Simulation summary

low-density amorphous InGaZnO4 (5.53 g/cm³), O atom (bonded to 1 Ga and 2 Zn; 3.80 Å from the defect) at interstitial H (charge -1; as a hydroxyl; nearest metals In at 2.5 Å, Ga at 2.5 Å, Ga at 2.6 Å, Zn at 2.6 Å and In at 3.1 Å) by LAK on r2SCAN geometries (remark: such values missed their lab check; a learned potential made the glass; metals trap two of the electrons, and in HSE06 such forms are almost never as stable as charge +1; includes a lasting rearrangement of the glass) → nuclear quadrupole coupling constant C_Q of ¹⁷O 5.01 MHz
beta-trisilicon tetranitride, Au(Si), total magnetic moment 0 μB for q = -1 and 1 μB for q = -2, metastable configuration at q = -1 by r2SCAN meta-GGA (remark: a lower electronic state was found; from an extrapolated curve; such barriers missed their lab check, and real ones can be far lower) → classical barrier to hole trapping by the defect in charge state -2, from configuration-coordinate curves 0.63 eV
vacancy-compensated Ba-doped Pca2₁ ZrO2, Ba on 3.12% of cation sites and vacancies on 1.56% of O sites, (111) layer strained biaxially by -1%, random alloy modelled by a single Zr31BaO63 SQS, no domain walls, long axis as 1 and polarization direction as 3, fluorite taken as the nonpolar reference by GGA-PBEsol (remark: not checked against measurements) → elastic stiffness constant C44 81 GPa, elastic stiffness constant C55 83 GPa, elastic stiffness constant C66 112 GPa
fcc Ir(111) / 7 atomic planes of N-terminated WC-type TaN(0001) / fcc Ir(111) junction, bottom/middle/top, surface cell ratio 16:13:16, ε_max = 1.8%, in-plane rotation of close-packed rows between adjacent crystals 14° (lower interface), 14° (upper interface), twin-related leads by r2SCAN meta-GGA (remark: an idealized interface) → σ_Bader(Ir, bottom) 3.7 e/nm², Bader charge transfer per unit area, TaN (positive when the TaN donates electrons) -7.3 e/nm², net charge per unit area of the top Ir from Bader analysis 3.6 e/nm²
gaseous GeH3(vinyl)⁺, doublet, cation of: vinylgermane by ωB97X-D3(BJ) → shortest distance from the central germanium atom to a ligand hydrogen atom 1.519 Å, longest Ge–H distance from the central atom to a ligand 1.528 Å, centre-to-ligand Ge–C distance 2.040 Å, minimum C-Ge-H angle 98 degrees, largest angle subtended at Ge by C and H 105 degrees, smallest H–Ge–H bond angle 115 degrees
an isolated pair of neutral Nb and Cd atoms, lowest electronic state found, positive if the Cd end is positive by scalar-relativistic r2SCAN → dipole moment with the atoms 0.7 Å apart -5.08 D, dipole moment with the atoms 0.8 Å apart -0.70 D, dipole moment with the atoms 0.9 Å apart -4.01 D, dipole moment with the atoms 1 Å apart -4.54 D, dipole moment with the atoms 1.1 Å apart -4.99 D, dipole moment with the atoms 1.2 Å apart -5.22 D
elementary step CH3C(CH2)CH2* + * → CH3C(CH)CH2* + H* on Mo(321) by r2SCAN+rVV10//rev-vdW-DF2 (remark: not checked against measurements) → reaction energy at infinite separation of the adsorbed species -0.35 eV
adsorbed TaI5 + adsorbed Si → adsorbed TaI4 + adsorbed SiI on Si-terminated TaSi2(10-12) by harmonic transition-state theory on RPBE//rev-vdW-DF2 (remark: a lower path, on which other bonds change too, may exist; the barrier may be far too high, as the path may not begin at the reactant's lowest pose) → common logarithm of the rate constant of the forward reaction in s⁻¹ per site, at 200 °C and unit coverages 3.4, common logarithm of the rate constant of the forward reaction in s⁻¹ per site, at 300 °C and unit coverages 5.1, common logarithm of the rate constant of the forward reaction in s⁻¹ per site, at 400 °C and unit coverages 6.2, log10 of the reverse rate coefficient in s⁻¹ per surface site at 300 °C, for unit coverages of the reacting species -5.3